Simulation summary

| formula | case | method | remark | total energy minus that of the bulk rutile (P42/mnm) phase [meV per cation] | ΔE$_{bulk}$ of the parent crystal vs. rutile (P42/mnm) [meV per cation] |
|---|---|---|---|---|---|
| freestanding anatase-phase (I41/amd) TiO$_{2}$ nanosheet with (110) faces and 4 cation layers | pristine surface | r2SCAN+rVV10 | not checked against measurements; these methods wrongly put other TiO2 phases below rutile | 1068.9 | -4.3 |